{"formula": "Ta2TiScC4", "sg": "P2/m, #10", "xc": "r²SCAN", "permittivity at 633 nm (ε1)": 10, "permittivity at 633 nm (ε2)": 12}
{"formula": "Al8CaSr3", "sg": "P3m1, #156", "xc": "r²SCAN", "permittivity at 633 nm (ε1)": -4.9, "permittivity at 633 nm (ε2)": 15}
{"formula": "Ba3In8Sn3", "sg": "Immm", "xc": "r²SCAN", "permittivity at 633 nm (ε1)": -7.7, "permittivity at 633 nm (ε2)": 24}
{"formula": "YScMg4", "sg": "F-43m", "xc": "r²SCAN", "permittivity at 633 nm (ε1)": -0.81, "permittivity at 633 nm (ε2)": 11}
{"formula": "AuAs2", "sg": "Pnnm, #58", "xc": "r²SCAN", "permittivity at 633 nm (ε1)": 1.8, "permittivity at 633 nm (ε2)": 24}
{"formula": "Ag3ZnGa3", "sg": "P63/m", "xc": "r²SCAN", "permittivity at 633 nm (ε1)": -32, "permittivity at 633 nm (ε2)": 26}
{"formula": "AlZn3Y2", "sg": "Imm2, #44", "xc": "r²SCAN", "permittivity at 633 nm (ε1)": -6.4, "permittivity at 633 nm (ε2)": 7.8}
{"formula": "Al4Zr3C6", "sg": "R-3m, #166", "xc": "r²SCAN", "permittivity at 633 nm (ε1)": 3.3, "permittivity at 633 nm (ε2)": 6.6}
{"formula": "Mg8Au2Al", "sg": "Imm2", "xc": "r²SCAN", "permittivity at 633 nm (ε1)": -15, "permittivity at 633 nm (ε2)": 33}
{"formula": "GaFe4Nb", "sg": "F-43m, #216", "xc": "r²SCAN", "permittivity at 633 nm (ε1)": 2.3, "permittivity at 633 nm (ε2)": 22}
{"formula": "FePS", "sg": "P2/m", "xc": "r²SCAN", "permittivity at 633 nm (ε1)": 19, "permittivity at 633 nm (ε2)": 13}
{"formula": "GaMn2N", "sg": "C2/m, #12", "xc": "r²SCAN", "permittivity at 633 nm (ε1)": -3.4, "permittivity at 633 nm (ε2)": 20}
{"formula": "LaTiPt2Al", "sg": "I-4m2", "xc": "r²SCAN", "permittivity at 633 nm (ε1)": 1.6, "permittivity at 633 nm (ε2)": 21}
{"formula": "Ru2AlSb", "sg": "Fm-3m", "xc": "r²SCAN", "permittivity at 633 nm (ε1)": 7.8, "permittivity at 633 nm (ε2)": 15}
{"formula": "Al2CuPtY", "sg": "I4mm, #107", "xc": "r²SCAN", "permittivity at 633 nm (ε1)": -9.8, "permittivity at 633 nm (ε2)": 11}
{"formula": "AuYCaSi3", "sg": "Fmmm, #69", "xc": "r²SCAN", "permittivity at 633 nm (ε1)": 9.2, "permittivity at 633 nm (ε2)": 16}